We ran DFT (r2SCAN) on an interstitial Ni atom in hexagonal Sr2Pt7Ga12 [P-6] and found that its interstitial nickel binding energy is -0.15 eV, its ΔV_rel(Ni_i) is 14.0 Å3 and its ΔM_tot of the cell on adding one Ni atom is 0.00 μ_B.